Computed values

Calculations on a Ru3Rh3Co(11-20) slab in #160 (film thickness 5.3 Å) with PBEsol yield a magnetization M of 0.36 Bohr magnetons per atom.

Calculations on a La3FeC3(110) slab in #63 (film thickness 13.4 Å) with PBEsol yield a magnetization M of 0.07 Bohr magnetons per atom.

With LDA, we obtain for IrRh2Co4 in #12 a magnetization M of 0.87 Bohr magnetons per atom.

Calculations on Fe3Pt2Pd in P2/m with PBEsol yield a magnetization M of 1.61 Bohr magnetons per atom.